First-principles data

Calculations on Ta6Mg3O11 (space group P-3m1, #164) with r2SCAN yield a formation enthalpy of -2.69 eV per atom. Calculations on In11YN12 (space group Cmc21, #36) with r2SCAN+rVV10 yield a formation enthalpy of -0.28 eV per atom. With r2SCAN+rVV10, we obtain for LaSr2O3 (space group I4/mmm, #139) a formation enthalpy of -3.03 eV per atom. Calculations on SrTa2Si4O14 (space group Amm2) with HSEsol yield a formation enthalpy of -3.06 eV per atom.